Task: estimate the r²SCAN result for Sc₅CoNi₄(110) in P4/mmm (4.4 Å thick film).
Answer: work function 3.30 eV